a freestanding Hf0.5Zr0.5O2 membrane with (011) faces and 8 cation layers, derived from the monoclinic P21/c polymorph (Hf and Zr in alternate planes, with 5 H2O taken up on each face per 38 Å² cell) was studied in r2SCAN on r2SCAN+rVV10 geometries (remark: not checked against measurements; some molecules are loosely bound and turn easily; sensitive to the arrangement of H), where its absolute value of the vacuum-level discontinuity across the film equals 0.01 eV.

Within r2SCAN-D4//ωB97X-D3(BJ), the gas-phase dissociative electron attachment e⁻ + BMe2Br → BMe2 + Br⁻ (remark: not checked against measurements) is found to have a reaction threshold energy from thermochemistry at 0 K of 1.14 eV.